Simulation summary

NbMo₂SSe₅ [Cm, #8] was studied in r2SCAN+D3(BJ), where its D(E) averaged from about 0.2 eV below to about 0.2 eV above E_F equals 0.343 states/eV per atom.